## La$_{2}$Hf$_{2}$O$_{5}$Se$_{2}$(101) in I4/mmm, film thickness 4.0 Å
r²SCAN results
surface energy: 0.86 J m-2